First-principles data

The $\mathrm{N_{O}}$ defect in HfO$_2$ (space group Pca2$_1$) (4a site (0.13, 0.43, 0.36), most favorable growth conditions for the defect) was studied in r2SCAN with HSE06 band edges (remark: further charges may be stable), where its E$_f$(q = +3, E$_F$ = E$_{VBM}$) equals -2.29 eV, its E$_f$(q = +2, E$_F$ = E$_{VBM}$) equals -0.93 eV, its E$_f$(q = +1, E$_F$ = E$_{VBM}$) equals 0.72 eV, its E$_f$(q = 0, E$_F$ = E$_{VBM}$) equals 2.25 eV and its E$_f$(q = -1, E$_F$ = E$_{VBM}$) equals 4.55 eV.